Calculated properties

According to transition-state theory on optB88-vdW//r2SCAN+rVV10, the reaction aniline → NHPh* + H* (by N-H scission) on clean (0001) facet of Ru (1.01 nm² slab cell, gas phase at 10 Pa) (remark: r2SCAN+rVV10 missed its lab check on sticking probabilities; with estimated vibrations) has a Arrhenius activation energy of the reaction from the adsorbed state (250 °C) of 0.76 eV, a log10 of the rate constant of the reaction from the adsorbed state in s⁻¹ (250 °C) of 5.9, a log10 of the reverse rate constant in s⁻¹ (250 °C) of 5.1 and a log10 of the reaction probability per collision (250 °C) of 0.0.

At the transition-state theory on r2SCAN+rVV10 level, the reaction AlMe3 → C3H8Al* + H* (by C-H scission; AlMe3 = trimethylaluminium) on clean (110) facet of W (1.13 nm² slab cell, gas phase at 10 Pa) (remark: this method missed its lab check on sticking probabilities; a lower path may exist; with estimated vibrations) shows a Arrhenius activation energy of the reaction from the adsorbed state (250 °C) of 0.40 eV, a log10 of the prefactor of the reaction from the adsorbed state in s⁻¹ (250 °C) of 13.6, a log10 of the rate constant of the reaction from the adsorbed state in s⁻¹ (250 °C) of 9.7, a log10 of the reverse rate constant in s⁻¹ (250 °C) of 3.2 and a log10 of the reaction probability per collision (250 °C) of 0.0.

At the transition-state theory on rev-vdW-DF2//r2SCAN+rVV10 level, the reaction HBpin → B(pin)* + H* (HBpin = pinacolborane) on clean (111) facet of Cu (0.88 nm² slab cell, gas phase at 10 Pa) (remark: this method missed its lab check on sticking probabilities) shows a Arrhenius activation energy of the reaction from the adsorbed state (250 °C) of 0.40 eV, a log10 of the rate constant of the reaction from the adsorbed state in s⁻¹ (250 °C) of 9.1, a log10 of the reverse rate constant in s⁻¹ (250 °C) of 9.3 and a log10 of the reaction probability per collision (250 °C) of -3.7.

According to transition-state theory on optB88-vdW//r2SCAN+rVV10, the reaction O-H* + Hf(NMe2)4 → O-Hf(NMe2)3* + HNMe2 (Hf(NMe2)4 = tetrakis(dimethylamido)hafnium) at a full inhibitor layer of 2,2,6,6-tetramethyl-3,5-heptanedione (enol) (bound by Hthd + OH* → C11H19O2* + H2O; 1.4 per nm²), less one molecule per cell, on amorphous SiO2 with 4.1 OH per nm² (1.45 nm² cell, gas at 10 Pa) (remark: not checked against measurements; from a constrained structure, not a true saddle; one patch of a glass that a learned potential made; the slab has a lower form; with estimated vibrations) has a Arrhenius activation energy of the reaction from the adsorbed state (250 °C) of 0.10 eV, a log10 of the rate constant of the reaction from the adsorbed state in s⁻¹ (250 °C) of 12.1 and a log10 of the reaction probability per collision (250 °C) of 0.0.

According to transition-state theory on r2SCAN+rVV10, the reaction N-H* + SiMe2(NMe2)2 → N-SiMe2(NMe2)* + HNMe2 (SiMe2(NMe2)2 = bis(dimethylamino)dimethylsilane) on amorphous Si3N4 with 4.3 NH2 and 4.3 NH per nm² (1.16 nm² cell, gas at 10 Pa) (remark: this method missed its lab check on sticking probabilities; its edge-sharing tetrahedra may be unusually reactive; one patch of a glass that a learned potential made; the slab has a lower form) has a Arrhenius activation energy of the reaction from the adsorbed state (250 °C) of 1.42 eV, a log10 of the prefactor of the reaction from the adsorbed state in s⁻¹ (250 °C) of 11.3, a log10 of the rate constant of the reaction from the adsorbed state in s⁻¹ (250 °C) of -2.4, a log10 of the reverse rate constant in s⁻¹ (250 °C) of -4.0 and a log10 of the reaction probability per collision (250 °C) of -14.4.

At the transition-state theory on ωB97M-V//r2SCAN+rVV10 level, the reaction C6H6N* + H2 → aniline + H* at a full inhibitor layer of aniline (bound by aniline + OH* → C6H6N* + H2O; 4.5 per nm²) on a-Al2O3 (7.2 OH/nm²) (1.11 nm² slab cell, gas phase at 10 Pa) (remark: r2SCAN+rVV10 missed its lab check on layers' densities and losses; one patch of a glass that a learned potential made; the slab has a lower form) shows a Arrhenius activation energy of the reaction from the adsorbed state (250 °C) of 1.90 eV, a log10 of the rate constant of the reaction from the adsorbed state in s⁻¹ (250 °C) of -6.5, a log10 of the reverse rate constant in s⁻¹ (250 °C) of 5.9, a log10 of the rate constant of desorption of the gaseous product in s⁻¹ (250 °C) of 13.0 and a log10 of the reaction probability per collision (250 °C) of -20.5.

According to transition-state theory on optB88-vdW//r2SCAN+rVV10, the reaction [CHO2]* + Ru(EtCp)2 → EtCp* + [CHO2]Ru(EtCp)* (Ru(EtCp)2 = bis(ethylcyclopentadienyl)ruthenium) at a full inhibitor layer of HCOOH (bound by HCOOH → CHO2* + ½ H2; 5.6 per nm²) on bare (100) face of TiN (1.78 nm² slab cell, gas phase at 10 Pa) (remark: not checked against measurements; from a constrained structure, not a true saddle; with estimated vibrations) has a Arrhenius activation energy of the reaction from the adsorbed state (250 °C) of 3.73 eV, a log10 of the rate constant of the reaction from the adsorbed state in s⁻¹ (250 °C) of -22.4 and a log10 of the reaction probability per collision (250 °C) of -32.1.

At the transition-state theory on HSE06-D3(BJ)//r2SCAN+rVV10 level, the reaction [C6H5S]* + HfCl4 → Cl* + [C6H5S]HfCl3 at a full inhibitor layer of benzenethiol (bound by PhSH + OH* → C6H5S* + H2O; 4.2 per nm²) on a-HfO2 (6.7 OH/nm²) (1.19 nm² slab cell, gas phase at 10 Pa) (remark: not checked against measurements; one patch of a glass that a learned potential made; other bonds change too; with estimated vibrations) shows a Arrhenius activation energy of the reaction from the adsorbed state (250 °C) of 0.67 eV, a log10 of the rate constant of the reaction from the adsorbed state in s⁻¹ (250 °C) of 6.7 and a log10 of the reaction probability per collision (250 °C) of -5.0.